Calculated properties

1. Pd₁₂Ag₃Cu (P4/mmm), neutral point defect V_Pd (site 3 of 5), 32-atom host supercell, chemical potentials taken from the elemental phases: r²SCAN+SOC (remark: doubtful: it includes the strain energy of another functional's geometry) formation energy 1.18 eV
2. FeCoPt₆ (Fm3̄m): DFT-HSE06 calculated energy band gap 0.00 eV
3. TlMnCl₃ (thallium manganese chloride) (Pnma), (0 0 1) surface plane, slab thickness = 21.7 Å: DFT-r2SCAN E_vac − E_VBM 5.98 eV
4. RhPdAs (P6̄2m): MACE-MPA-0 (machine-learned potential) (remark: without LO-TO splitting) highest Γ-point phonon frequency 238 cm^-1
5. ordered Ba₀.₅Sr₀.₅ZnSn (P3̄m1): PET-OMAD-S (machine-learned potential) isotropic shear modulus μ (Hill approximation) 27.73 GPa, Young's modulus (Voigt–Reuss–Hill average) 67.00 GPa, stiffness matrix element C11 97.37 GPa, stiffness matrix element C12 19.97 GPa, stiffness matrix element C13 24.13 GPa, stiffness matrix element C33 40.33 GPa
6. NbMo₃(1 1 0) surface (Fm3̄m), slab thickness = 4.5 Å: DFT-HSE06 (remark: doubtful: it includes the strain energy of another functional's geometry) surface energy γ 3.01 J m-2
7. Ba₂Ca₂As₂O (I4/mmm), neutral point defect Ca_Ba, 35-atom supercell: DFT-r2SCAN max. displacement of host atoms 0.159 Å
8. MoNi14Ge (P4/mmm), Cu substituting for Ni (site 4 of 5), 1 in 28: DFT-PBEsol (remark: doubtful: the average over energy may be far from the value at the Fermi level itself, and can even change the other way) DOS spin polarization near EF -22.49 %
9. Mg₃IrGa₃Ge₂(101̄0) surface (P6̄2m), slab thickness = 17.7 Å: DFT-r2SCAN mean density of states in a window of roughly ±0.2 eV centred on EF 0.346 states/eV per atom
10. SrCaZn₂As₃ (P1̄), neutral point defect V_Ca, 28-atom supercell: DFT-r2SCAN mean radial displacement of the defect's first coordination shell (positive outward) 0.013 Å, max. displacement of host atoms 0.190 Å
11. Au6Cu5In (P2/m): DFT-PBEsol volume 15.0 Å3/atom
12. Fe₂Ge (P6̄2m), point defect Cr_Fe (12-fold site), 1 out of 18: r²SCAN+rVV10 (remark: doubtful: it includes the strain energy of another functional's geometry) substitution energy E_sub 0.34 eV
13. ordered ZnS₀.₃₇₅Se₀.₅Te₀.₁₂₅ (P3m1): DFT-HSE06 calculated width of the largest electronic gap close to EF 1.308 eV, calculated ε(lowest unoccupied) − ε(highest occupied) 1.308 eV
14. TaNbO₅ (C2): GW (G0W0@r²SCAN) calculated width of the largest electronic gap close to EF 4.202 eV, calculated ε(lowest unoccupied) − ε(highest occupied) 4.202 eV
15. La5PSb4 (I4/mmm), (100) surface, 9.0 Å film: DFT-HSE06 (remark: doubtful: it includes the strain energy of another functional's geometry) surface energy γ 0.96 J m-2
16. Hf₂CoN₂(0 0 1) surface (I4/mmm), slab thickness = 11.6 Å: DFT-r2SCAN mean density of states in a window of roughly ±0.2 eV centred on EF 0.363 states/eV per atom